DFT results

- Ru [P6$_{3}$/mmc, hexagonal], randomly distributed Ar_Ru substitutional defects, N$_{defects}$/N$_{sites}$ = 6.2/100: DFT-PBEsol shortest distance from Ar to the nearest Ar 2.57 Å, shortest distance from Ar to the nearest Ru 2.43 Å, shortest distance from Ru to the nearest Ru 2.36 Å